First-principles data

clean (100)-oriented TiN surface, Mo(CO)6 adsorbed on a full inhibitor layer of iodoethane (bound by EtI → C2H5* + I*; 1.7 per nm²), slab cell with a surface area of 1.78 nm² by r²SCAN+rVV10 (remark: not checked against measurements; its electronic state is in doubt) → E_ads of the molecule (negative = bound) -1.40 eV